We ran PET-OMAD-S (machine-learned potential) on BeZnSTe (space group No. 160) (+1.6% uniaxial strain along [0001], other dimensions held) and found that its energy difference ΔE with respect to the unstrained lattice is 2.239 meV per atom and its uniaxial stress (+ tensile, − compressive) is 2.107 GPa. We ran WC on rock salt AlN (+0.5% biaxial strain in the (001) plane) and found that its energy difference ΔE with respect to the unstrained lattice is 0.520 meV per atom and its half-trace of the in-plane stress tensor (compression negative) is 2.402 GPa. When palmierite-type Ba3Nb2O8 (space group R-3m) (-3% biaxial strain in the (10-10) plane, other dimensions held) is calculated with r²SCAN+rVV10, the energy difference ΔE with respect to the unstrained lattice is 22.67 meV per atom and the half-trace of the in-plane stress tensor (compression negative) is -7.645 GPa. When CoPt4Ni (space group P4/mmm) (+0.75% uniaxial strain along [100]) is calculated with MACE-MPA-0 (machine-learned potential), the energy difference ΔE with respect to the unstrained lattice is 0.631 meV per atom and the uniaxial stress (+ tensile, − compressive) is 1.851 GPa. When rock salt NaBr (+3.38% shear strain between [110] and [001]) is calculated with DFT (LDA), the energy difference ΔE with respect to the unstrained lattice is 0.955 meV per atom and the shearing stress is 0.369 GPa. We ran DFT (PBEsol) on InGaAsP (space group No. 115) (-0.75% uniaxial strain along [001]) and found that its energy difference ΔE with respect to the unstrained lattice is 0.284 meV per atom and its uniaxial stress (+ tensile, − compressive) is -0.502 GPa. When wurtzite-kesterite Cu₂ZnSiS₄ (-1.2% biaxial strain in the (100) plane) is calculated with DFT (PBEsol), the energy difference ΔE with respect to the unstrained lattice is 2.221 meV per atom and the half-trace of the in-plane stress tensor (compression negative) is -1.705 GPa. When trigonal Cs₃Bi₂Br₉ (+3% biaxial strain in the (0001) plane) is calculated with DFT (r2SCAN), the energy difference ΔE with respect to the unstrained lattice is 4.150 meV per atom and the half-trace of the in-plane stress tensor (compression negative) is 0.512 GPa. When Mg₂NiN₂ (space group No. 12) (+1.5% biaxial strain in the (001) plane) is calculated with hybrid DFT (HSE06), the energy difference ΔE with respect to the unstrained lattice is 4.123 meV per atom and the half-trace of the in-plane stress tensor (compression negative) is 3.542 GPa. We ran DFT (PBEsol) on SrHgSi (space group No. 194) (+2.4% uniaxial strain along [0001], other dimensions held) and found that its energy difference ΔE with respect to the unstrained lattice is 2.601 meV per atom and its uniaxial stress (+ tensile, − compressive) is 1.197 GPa. When LaBN₂ (space group No. 166) (-2.25% biaxial strain in the (10-10) plane) is calculated with DFT (r2SCAN), the energy difference ΔE with respect to the unstrained lattice is 11.20 meV per atom and the half-trace of the in-plane stress tensor (compression negative) is -4.590 GPa. We ran SevenNet-0 (machine-learned potential) on Co₄N (space group No. 221) (+3% biaxial strain in the (111) plane) and found that its energy difference ΔE with respect to the unstrained lattice is 14.34 meV per atom and its half-trace of the in-plane stress tensor (compression negative) is 6.889 GPa. We ran PBE0 on Hg3SSe2 (space group P3m1) (-2.4% uniaxial strain along [11-20]) and found that its energy difference ΔE with respect to the unstrained lattice is 2.987 meV per atom and its uniaxial stress (+ tensile, − compressive) is -1.325 GPa. We ran r²SCAN+rVV10 on Nb₆InSn (space group No. 200) (-2% uniaxial strain along [001]) (remark: doubtful) and found that its energy difference ΔE with respect to the unstrained lattice is 2.992 meV per atom. When tiemannite (HgSe) (+2% biaxial strain in the (110) plane, other dimensions held) is calculated with PBEsol+D3, the energy difference ΔE with respect to the unstrained lattice is 7.376 meV per atom and the half-trace of the in-plane stress tensor (compression negative) is 2.255 GPa. We ran rigid-ion Morse (force field) on delafossite ScCuO2 (space group R-3m) (+1% biaxial strain in the (11-20) plane) and found that its energy difference ΔE with respect to the unstrained lattice is 3.105 meV per atom and its half-trace of the in-plane stress tensor (compression negative) is 3.828 GPa. We ran r²SCAN+rVV10 on ordered Ga₀.₈₇₅Al₀.₁₂₅S (space group No. 156) (+1% uniaxial strain along [11-20]) and found that its energy difference ΔE with respect to the unstrained lattice is 0.744 meV per atom and its uniaxial stress (+ tensile, − compressive) is 1.100 GPa. When Al₄P₂AsSb (space group No. 38) (+0.75% biaxial strain in the (001) plane) is calculated with GFN1-xTB (tight binding), the energy difference ΔE with respect to the unstrained lattice is 0.661 meV per atom and the half-trace of the in-plane stress tensor (compression negative) is 0.639 GPa. We ran hybrid DFT (HSE06) on Ba₂IrNiO₆ (space group No. 225) (+3% biaxial strain in the (001) plane, other dimensions held) (remark: doubtful: two programs disagree under PBEsol) and found that its energy difference ΔE with respect to the unstrained lattice is 20.52 meV per atom and its half-trace of the in-plane stress tensor (compression negative) is 7.719 GPa. When high-pressure delta-V₂O₅ (+4.5% biaxial strain in the (010) plane, other dimensions held) is calculated with DFT (r2SCAN), the energy difference ΔE with respect to the unstrained lattice is 39.14 meV per atom and the half-trace of the in-plane stress tensor (compression negative) is 12.01 GPa. When Ge3Si5 (space group R3m) (+1.6% uniaxial strain along [0001]) is calculated with DFT (PBEsol), the energy difference ΔE with respect to the unstrained lattice is 2.718 meV per atom and the uniaxial stress (+ tensile, − compressive) is 2.590 GPa. We ran PET-MAD-S 1.6 (machine-learned potential) on Y₆WO₁₂ (space group No. 148) (-1.5% biaxial strain in the (11-20) plane) and found that its energy difference ΔE with respect to the unstrained lattice is 4.885 meV per atom and its half-trace of the in-plane stress tensor (compression negative) is -3.905 GPa. We ran r²SCAN+D3(BJ) on SiC (space group Cmmm) (-0.8% biaxial strain in the (001) plane) and found that its energy difference ΔE with respect to the unstrained lattice is 1.738 meV per atom and its half-trace of the in-plane stress tensor (compression negative) is -2.421 GPa. We ran SevenNet-0+D3(BJ) (machine-learned potential) on KCdSbCl6 (space group P312) (-2% biaxial strain in the (0001) plane) and found that its energy difference ΔE with respect to the unstrained lattice is 2.392 meV per atom and its half-trace of the in-plane stress tensor (compression negative) is -0.620 GPa.